First-principles data

DD-RSH-CAM gives Ag on Mo's site in 2H-MoS2 (space group P63/mmc) a d_min(Ag–S), q = 0 of 2.47 angstrom, a Δr(Ag) from the lattice site, q = 0 of 0.19 angstrom, a d_min(Ag–S), q = -1 of 2.46 angstrom, a Δr(Ag) from the lattice site, q = -1 of 0.28 angstrom, a d_min(Ag–S), q = -2 of 2.50 angstrom and a Δr(Ag) from the lattice site, q = -2 of 0.27 angstrom.